DFT results

| crystal | symmetry | observed | functional | result |
|---|---|---|---|---|
| CsSc6Fe2Os2Te2 | P4/mmm | - | r2SCAN | density 6.10 g/cm³; energy above competing phases 56 meV/atom; cohesive energy 4.86 eV/atom; states at Fermi level 0.37 per eV per atom |
| TaMoTe2S2 | R-3m, #166 | - | optB86b-vdW | density 7.51 g/cm³; energy above competing phases 39 meV/atom; states at Fermi level 0.57 per eV per atom |
| HgS8 | C2 | - | r²SCAN+rVV10 | density 3.59 g/cm³; energy above competing phases 180 meV/atom; cohesive energy 2.69 eV/atom |
| Sr5CuIr4O18 | P1, #1 | - | r2SCAN | density 6.50 g/cm³; energy above competing phases 59 meV/atom; cohesive energy 4.95 eV/atom |
| BaLaTiN3 | P21/c, #14 | - | r2SCAN | density 5.70 g/cm³; cohesive energy 5.75 eV/atom |
| NiPd3 | P-3m1, #164 | - | r2SCAN | density 11.10 g/cm³; energy above competing phases 17 meV/atom; cohesive energy 4.24 eV/atom; states at Fermi level 0.81 per eV per atom |
| Bi2O3(SeO4) | P21/c, #14 | - | r²SCAN+rVV10 | density 7.57 g/cm³; energy above competing phases 167 meV/atom; cohesive energy 3.66 eV/atom |
| HgCdBe3Se5 | P21, #4 | - | r²SCAN+rVV10 | density 5.81 g/cm³; energy above competing phases 37 meV/atom |
| beryllium tungstate | I-4, #82 | - | r²SCAN+rVV10 | density 3.98 g/cm³; energy above competing phases 96 meV/atom; cohesive energy 6.41 eV/atom |
| Li6Ca3MgP2N8 | P1 | - | r2SCAN | density 2.76 g/cm³; energy above competing phases -3 meV/atom; cohesive energy 4.16 eV/atom |
| IrTa7Nb7ReO40 | P1 | - | r²SCANh | density 4.96 g/cm³; energy above competing phases 102 meV/atom |
| Li2LaBiTe | R-3m, #166 | - | r²SCAN+D4 | density 5.42 g/cm³; energy above competing phases 187 meV/atom |
| Ag24(AsO4)7(PO4) | P-4 | - | HSE06 | density 6.12 g/cm³; energy above competing phases 15 meV/atom |
| titanyl nitrate | Imm2, #44 | - | r²SCAN+U+rVV10 | density 2.16 g/cm³ |
| LiLu2Te4 | R-3m, #166 | - | r2SCAN | density 6.66 g/cm³; energy above competing phases 96 meV/atom; cohesive energy 4.05 eV/atom; states at Fermi level 0.39 per eV per atom |
| Mg9Al | P-6m2, #187 | - | r2SCAN | density 1.88 g/cm³; energy above competing phases 26 meV/atom; cohesive energy 1.88 eV/atom; states at Fermi level 0.35 per eV per atom |
| Mg3HgB6O13 | R3m | - | r2SCAN | density 4.19 g/cm³; energy above competing phases 23 meV/atom; cohesive energy 6.00 eV/atom |
| La5Zn3P3O5Br2 | P4/nmm, #129 | - | r2SCAN | density 5.75 g/cm³; energy above competing phases 2 meV/atom; cohesive energy 5.33 eV/atom |
| lanthanum scandate | R-3c, #167 | LaScO3 (perovskite, Pnma): density = 5.786 g/cm³ (from unit-cell volume) | r²SCAN+U | density 5.79 g/cm³; energy above competing phases 22 meV/atom |
| La4SbO4Cl2 | I4/mmm, #139 | - | r²SCAN+rVV10 | density 5.86 g/cm³; energy above competing phases 7 meV/atom; cohesive energy 6.38 eV/atom; states at Fermi level 0.08 per eV per atom |
| Ge2WN4 | P63/mmc | - | r2SCAN | density 7.93 g/cm³; energy above competing phases -50 meV/atom; cohesive energy 5.31 eV/atom |
| Ca3Y2Hf7Al2Te5 | I4/mmm | - | PBEsol | density 7.95 g/cm³; energy above competing phases 31 meV/atom; states at Fermi level 0.48 per eV per atom |
| BaSrSi2N4 | Pbcm | - | r²SCAN+rVV10 | density 4.88 g/cm³; energy above competing phases 7 meV/atom; cohesive energy 5.57 eV/atom |
| Sc8Hf2N9 | R-3m, #166 | - | r2SCAN | density 6.13 g/cm³; energy above competing phases 28 meV/atom; cohesive energy 6.69 eV/atom; states at Fermi level 0.13 per eV per atom |
| Na3VSe4 | P-421c, #114 | - | r²SCAN+rVV10 | density 3.73 g/cm³; energy above competing phases -9 meV/atom; cohesive energy 3.47 eV/atom |
| KTlBa5Nb8O26 | P2, #3 | - | r2SCAN | density 5.38 g/cm³; energy above competing phases 46 meV/atom; cohesive energy 6.35 eV/atom |
| BaLa2ZnO5 | I4/mcm, #140 | - | r2SCAN | density 6.74 g/cm³; energy above competing phases -18 meV/atom; cohesive energy 5.90 eV/atom |
| Ga2Si2O7 | P-1 | - | r2SCAN | density 4.22 g/cm³; cohesive energy 5.74 eV/atom |
| Sr3LaTa3O11(O2) | P1 | - | r2SCAN | density 7.41 g/cm³; energy above competing phases 79 meV/atom; cohesive energy 6.65 eV/atom |
| AlSb2 | Cmc21, #36 | - | r²SCAN+rVV10 | density 4.72 g/cm³; energy above competing phases 81 meV/atom; cohesive energy 3.19 eV/atom |
| CsNbTe3 | C2221, #20 | - | r²SCAN+rVV10 | density 5.70 g/cm³; cohesive energy 3.81 eV/atom; states at Fermi level 0.24 per eV per atom |
| MgInAl2AsSe4 | P1 | - | r²SCAN+rVV10 | density 4.17 g/cm³; energy above competing phases 45 meV/atom; cohesive energy 3.80 eV/atom |